DFT results

The initial uptake of dicarbonyl(cyclopentadienyl)(ethyl)ruthenium with no inhibitor on Ru(0001) covered by a disordered RuO$_{2}$ film with 3.8 OH per nm², modelling ruthenium's native oxide, compared with amorphous SiO$_{2}$ at 4.1 OH per nm² (precursor pressure of 10 Pa) was studied in transition-state theory on r²SCAN+rVV10 (no better than guessing on published processes) (remark: this method missed its lab check on sticking probabilities; first steps on ideal surfaces, not a film's selectivity; one patch of a glass that a learned potential made; the limits are for a further step that takes 1 s or no time; the slab has a lower form; this approach missed its lab check on selectivity; uptake on SiO2 is rough), where its lower limit of log10 of the uptake rate on oxidised Ru over that on SiO2 (250 °C) equals 2.7, its lower limit of log10 of the uptake rate on oxidised Ru over that on SiO2 (350 °C) equals 0.1, its upper limit of log10 of the uptake rate on oxidised Ru over that on SiO2 (250 °C) equals 4.7 and its upper limit of log10 of the uptake rate on oxidised Ru over that on SiO2 (350 °C) equals 4.0.